First-principles data

## Cd₂Hg₄STe₅ (P3m1, no. 156)
LDA results
volume: 32 Å³ per atom

## Ba7SrO8 (P-6m2)
LAK results
directional harmonic mean hole mass ⟨1/mh*⟩⁻¹: 0.981 m0

## Cu₅Sn (R32, no. 155)
HSEsol results
lowest zone-center optical phonon frequency (negative if imaginary): 86.73 cm-1

## Ba2SnPbO6 (C2/m)
PBEsol results
remark: doubtful
mean clamped-ion dielectric constant: 6.524
mean long-wavelength refractive index: 2.554

## ordered Mg₀.₅Cd₀.₅S₀.₅Se₀.₅ (Pmm2, no. 25), at 1.5 GPa
PET-OMAD-S (machine-learned potential) results
directionally averaged lattice thermal conductivity κL at 300 K: 5.836 W/m·K
directionally averaged lattice thermal conductivity at 300 K without isotope scattering: 5.977 W/m·K

## NbIrTiAl (F-43m, no. 216)
PET-OMat-S (machine-learned potential) results
remark: not the ground state
B0: 177 GPa

## PbZnCd₂Se₂Te₂ (Cm, no. 8)
LDA results
volume: 29 Å³ per atom

## epsilon-titanium monoxide
PET-MAD-S 1.6 (machine-learned potential) results
lowest zone-center optical phonon frequency (negative if imaginary): 275.6 cm-1